Formula, Symmetry, System, Method, Remark, Result
"gallium zinc oxide (amorphous, 5 Ga per 1 Zn)", -, "Zn atom (bonded to 4 O; 3.78 Å from the defect) at interstitial H (charge -1; as H on metal; nearest metals Ga at 1.7 Å, Ga at 2.0 Å, Ga at 2.5 Å, Zn at 2.9 Å and Ga at 3.1 Å)", r²SCAN, such values missed their lab check; a learned potential made the glass; usually not the lowest form at this charge, zinc-67 quadrupolar coupling C_Q 38.4 MHz; EFG asymmetry parameter η 0.83
gaseous SbMe, -, name: methylantimony, ωB97X-D3(BJ), -, distance between the antimony and carbon atoms 2.153 Å
Ge–Ge bond rupture on OH⁻ attack in aqueous medium (germanium represented by the cluster GeH(GeH₃)₂–GeH₃), -, "3 more waters included explicitly, 1 mol dm⁻³ etchant, proceeds directly with no adduct", ωB97M-V/SMD//B3LYP-D4, "this method missed its lab check; no saddle was found, so a constrained structure stands in for it; in ωB97M-V/SMD it lies below a neighboring minimum, so is no barrier from that side", "relative Gibbs free energy of TS1 (Ge-O bond making, Ge-Ge bond breaking, 25 °C, separated reactants = 0) 85.5 kJ mol⁻¹"
orthorhombic lead(II) zirconate, -, erbium incorporated on the zirconium sublattice, r²SCAN, this charge state isn't settled, "net atomic charge of Er from Bader analysis, defect charge state +1 2.20 e; net atomic charge of Er from Bader analysis, defect charge state -1 2.18 e"
gas-phase dissociation SnH2(OMe2) → SnH2 + Me2O, -, -, r2SCAN-D4//ωB97X-D3(BJ), not checked against measurements, BDE at 0 K 0.69 eV
isolated slab with 8 metal-atom layers built from bulk P42/nmc ZrO₂ in the (110) orientation, -, "indexing cell: 3.6 × 3.6 × 5.2 Å, surface substitution: O → 2 F, count on each face: 2 per 26 Å² cell", r2SCAN+rVV10, not checked against measurements; it may have no barrier to the lower form; only metastable, "specific surface energy (mean of both faces, relative to the crystal and free HF and H2O at 0 K) -1.32 J/m2; E_form referenced to monoclinic P21/c bulk and free molecular HF and H₂O at 0 K -212.1 meV per cation; reaction energy ΔEr of the pristine film with HF, releasing H₂O, per O replaced by 2 F (negative if favourable) -2.776 eV; excess energy over the most stable geometry identified for the same slab 33 meV per cation; size of the vacuum-level shift from one face to the other 0.00 eV; Δ(E_vac − E_VBM) relative to the bare film (bulk VBM, mean of the two faces) 0.08 eV"
α-cristobalite SiO₂(101) with a surface NH₂ density of 4.9 nm⁻², -, "band of the symmetric C-H stretch of CH3 bonded to N (2 modes per cell) at the reacting site after the step N-H* + Hf(NEtMe)4 → N-Hf(NEtMe)3* + HNEtMe, A_cell = 1.6 nm²", GGA-PBEsol, one of several forms of this termination; the product may have lower forms, mean bond distance of the stretching bonds 1.113 Å
O vacancy in a sandwich of amorphous HfO₂ between Ti₃AlC(001) electrodes, -, "interface #2, 3.6 Å from the electrode's outermost atomic layer, in amorphous HfO₂, CN = 3 (Hf), 7.2×10¹³/cm²", r²SCAN, one site in one model; the oxide holds a little charge at the Fermi level; only its sign was checked against measurements, electron injection barrier shift (positive = EWF increase) -0.05 eV
reaction Ru(acac)2(CO)2(g) + 2 SiH(CH3)3(g) → Ru(s) + 2 SiH3OC(CH3)(CHC(CH3)(O))(g) + 7/2 C2H4(g) + CO2(g), -, acac: acetylacetonate, ωB97M(2) with measured sublimation enthalpies, the same calculation in ωB97M-V missed its lab check, ΔrH(298 K) 4.90 eV
"amorphous multicomponent oxide with In, Ga and Zn cations in a mole ratio of 3:1:2", -, "Ga atom (bonded to 4 O; 3.89 Å from the defect) (the lower in coupling of 2 such) at an O vacancy holding two H (charge 0; as two H on metals; the missing O was bonded to 4 In; nearest metals In at 1.9 Å, In at 2.2 Å, In at 2.4 Å, In at 2.4 Å and Ga at 3.4 Å)", HSE06 on r2SCAN geometries, such values missed their lab check; a learned potential made the glass, ⁷¹Ga NMR quadrupolar coupling parameter C_Q -13.4 MHz
tantalum trialuminide, I4/mmm, "tantalum-on-aluminum-site plus aluminum monovacancy pair, Strukturbericht D0_22", r²SCAN, not checked against measurements, "activation volume of migration in the basal plane 1.8 Å3; effective attempt frequency from the Vineyard formula, within the basal plane 15 THz; magnitude of the imaginary frequency at the saddle point for basal-plane migration 3.9 THz"
bare Mo(110), -, "reaction Ru(tmm)(CO)3 → Ru(tmm)(CO)2* + CO* (Ru(tmm)(CO)3 = tricarbonyl(trimethylenemethane)ruthenium) at a full inhibitor layer of pyridine (bound by pyridine → C5H4N* + ½ H2; 4.6 per nm²), 1.54 nm² cell, gas at 10 Pa", transition-state theory on rev-vdW-DF2//r2SCAN+rVV10, "not checked against measurements; from a constrained structure, not a true saddle; the final products' energy is unknown; with estimated vibrations", "lg(r_net / s⁻¹) per site, competing pathways excluded, T = 150 °C -34.8; lg(r_net / s⁻¹) per site, competing pathways excluded, T = 250 °C -28.7; lg(r_net / s⁻¹) per site, competing pathways excluded, T = 350 °C -24.5"
a-Al₂O₃ with an areal fluorine density of 7.2×10¹⁴ cm⁻², -, "reaction Al* + 3 F* + Zn(C2H5)2(g) → Al vacancy + AlF2(C2H5)(g) + ZnF(C2H5)(g) at a top Al atom (originally bonded to 2 O and 2 F), A = 1.11 nm² per surface cell", r2SCAN+rVV10, "this method missed its lab check on which materials etch; one patch of a glass that a learned potential made; the surface is metastable, as it has a lower form", energy change of the overall reaction per etched atom 3.87 eV
"Si(100)-(2×1), with one OH and one H on each dimer, and every OH on the same side of the row", -, "band of the torsion of CH3 bonded to C (mixed with the skeletal bend at Hf bonded to three N and O; skeletal bend at N bonded to two C and Hf; one mode per cell) at the reacting site after the step O-H* + Hf(NEtMe)4 → O-Hf(NEtMe)3* + HNEtMe, 1.2 nm² cell", rev-vdW-DF2, the product may have lower forms, harmonic vibrational frequency 305 cm^-1
gas-phase dissociative ionization e⁻ + InCl(OEt) → In(OEt)⁺ + Cl + 2 e⁻, -, -, B2GP-PLYP-D3(BJ)//ωB97X-D3(BJ), not checked against measurements, thermochemical threshold at 0 K 10.22 eV
the gas-phase reaction SiBr3I → SiBr3 + I, -, -, a collision-limit estimate on ωB97M(2)//PBE0-D3(BJ) with Lindemann falloff, not checked against measurements, log10 of the upper limit to the rate constant in s⁻¹ at 300 °C in 100 Pa of N₂ -10.8